Simulation summary

formula & system & theory & remark & lowest-formation-energy charge state with the Fermi level at the valence band edge of 4H-SiC [e] & q(E_F = E_C), 4H-SiC [e] \\
\hline
interstitial H near the interface of SiO2 on the polar faces of 4H-SiC (model 3) & 5.0 Å into the 4H-SiC from interface 1, the Si face, (0001), of 4H-SiC against SiO2, bonded to 1 C + 1 Si at charge +1, bonded to 4 Si at charge -1 & TASK & one site in one model; shallow levels aren't counted; its depth differs with its charge & 1 & -1 \\